amorphous InGaZnO4, Zn atom (neighbours O at 1.85, 1.86 and 2.04 Å; nearest metal Ga at 2.94 Å; 2.52 Å from the defect) at an O vacancy (charge +2; the missing O was bonded to 2 In, 1 Ga and 1 Zn; nearest metals Zn at 2.5 Å, In at 2.5 Å, Ga at 2.7 Å, In at 2.8 Å and Zn at 3.1 Å) by HSE06 ΔSCF on r2SCAN geometries (remark: not checked against measurements; a learned potential made the glass; without the cell's charged background, about 0.2 eV higher per unit of positive charge) -> EB(Zn 2p) − ⟨EB(Zn 2p, defect-free film)⟩ 0.58 eV